Computed values

FI2La, isolated sheet, two layers, turned 180°, I over La; r²SCAN+D3(BJ); binding energy of the two layers 0.196 J/m²
lutetium oxide bromide, isolated sheet, two layers, parallel, Br over Lu; rVV10; binding energy of the two layers 0.289 J/m²
GaInSe2, isolated sheet, two layers, turned 180°, Se over Se; DFT (LDA); binding energy of the two layers 0.072 J/m²
boron monoselenide, isolated sheet, two layers, parallel, Se over B; r²SCAN+rVV10; binding energy of the two layers 0.262 J/m²
ZnSnO3, sheet, two layers, parallel, O over Zn; BEEF-vdW; binding energy of the two layers 0.246 J/m²